Calculated properties

RuPtNi2Al4 in P4mm, neutral Pt vacancy, 32-atom cell; DFT (PBEsol); density of states within about 0.4 eV of the Fermi energy 0.415 states/eV per atom
Al2Ru in #70, antimony-on-ruthenium substitution, 1 of 8 replaced; DFT-LDA (remark: doubtful: it includes the strain energy of another functional's geometry); energy of substitution 5.62 eV
CuPt6Fe in #225, neutral antisite iron on the copper sublattice, 32-site supercell, all Δμ = 0 relative to the elemental phases; DFT-LDA (remark: not the ground state; doubtful: it includes the strain energy of another functional's geometry); defect formation energy -0.33 eV
(1 0 0)-oriented Pt2HfScSr surface in #119, 9.1 Å thin film; mBEEF; E_vac − EF 3.45 eV
hP12-tungsten diboride, aluminum-on-boron substitution (site 2 of 3), 1 of 32 replaced; r2SCAN meta-GGA; density of states within about 0.4 eV of the Fermi energy 0.262 states/eV per atom
Sc3ZrO6 in P21/m, neutral O vacancy (site 2 of 6), 40-atom cell, from the pure elements; SevenNet-0 (machine-learned potential); defect formation energy 7.12 eV
ZrNi2Al5 in I4/mmm, (100) surface, 6.0 Å film; r2SCAN+SOC; calculated electronic band gap 0.00 eV
Al5InP4Sb2 in #156, tellurium-on-antimony substitution (next to 1 Al and 3 In), 1 of 6 replaced; HSE06 hybrid DFT; density of states within about 0.4 eV of the Fermi energy 0.163 states/eV per atom